Simulation summary

Q: What does r²SCAN give for RbB<sub>3</sub>O<sub>5</sub> (space group P2<sub>1</sub>2<sub>1</sub>2<sub>1</sub>)?
A: The shear modulus μ is 21 GPa and the modulus of elasticity in tension is 50 GPa.

Task: estimate the RPBE result for the (110) face of Fe<sub>13</sub>Co<sub>3</sub> (space group P4/mmm).
Answer: E<sub>ads</sub>(O) from RPBE -0.64 eV, E<sub>ads</sub>(C) from RPBE 1.23 eV and ΔE_C* − ΔE_O* (RPBE) 1.88 eV

Q: What does r2SCAN, with a core hole give for antiperovskite Mn<sub>3</sub>ZnN (element: N)?
A: The average N 1s core-electron binding energy (CEBE) in the core-hole approach is 397.76 eV and the maximum N 1s BE difference between sites is 0.00 eV.

Task: estimate the r²SCAN result for hexagonal GeSb<sub>4</sub>Te<sub>7</sub>.
Answer: atomic volume 32.9 Å^3/atom

Task: estimate the HSE result for KMgSb (space group P4/nmm).
Answer: theoretical minimum direct band gap 1.89 eV and theoretical energy gap including spin-orbit interaction 1.67 eV

Q: What does r2SCAN+rVV10 give for the (11-20) face of Ni<sub>2</sub>HfSb (space group P6<sub>3</sub>/mmc) (no spin)?
A: The work function is 4.48 eV.

Q: What does r²SCAN give for the (131) face of MnNi<sub>5</sub> (space group Cmmm)?
A: The work function is 4.77 eV.

Q: What does r2SCAN+rVV10 give for the (010) face of HfBeTl (space group Cmcm)?
A: The work function is 4.47 eV.

Task: estimate the r²SCAN result for Zr<sub>4</sub>Ga<sub>3</sub>Ge (space group Pmma).
Answer: B<sub>0</sub> 125 GPa

Q: What does HSE give for Li<sub>2</sub>SiO<sub>3</sub> (space group Cmc2<sub>1</sub>)?
A: The theoretical minimum direct band gap is 7.50 eV.

Task: estimate the r²SCAN result for the (0001) face of AlB<sub>2</sub> (space group P6/mmm) (remark: on (0001), next to Al).
Answer: r2SCAN dissociative adsorption energy of H<sub>2</sub> (adjacent fragments) -1.38 eV

Q: What does r²SCAN give for the (110) face of WRu<sub>3</sub>Si<sub>2</sub> (space group P4/mmm)?
A: The work function is 4.81 eV.